First-principles data

DFT-HSE06 run on Zr5Ga2C3 [R-3m] finished: formation energy per atom = -0.93 eV atom⁻¹
DFT-PBEsol run on orthorhombic MnCo8Pt2Pd [Amm2] finished: formation energy per atom = 0.00 eV atom⁻¹